| formula | system | functional | remark | dipole moment [D] |
|---|---|---|---|---|
| gaseous CoH(CH2CHCH2)(CH3O)(CO)2 | - | ωB97X-D3(BJ) | a species has a lower, rearranged form | 2.72 |
| gaseous MoCl4F2 | - | ωB97X-D3(BJ) | - | 0.00 |
| gaseous Ti(CH3O)2Cl2 | - | ωB97X-D3(BJ) | - | 4.60 |
| gaseous RuH(SiCl3)(tmm)(CO)2 | tmm: trimethylenemethane | ωB97X-D3(BJ) | a species has a lower, rearranged form | 4.48 |
| gaseous Rh(MeCp)Cl2 | - | ωB97X-D3(BJ) | - | 8.83 |
| gaseous GaCl2(iPr-amd) | name: dichloro(N,N'-diisopropylacetamidinato)gallium | ωB97M-V without VV10//ωB97X-D3(BJ) | - | 6.37 |
| gaseous W(CH3CH2O)Cl4 | - | ωB97X-D3(BJ) | - | 4.71 |
| gaseous WClF4 | - | ωB97X-D3(BJ) | - | 0.03 |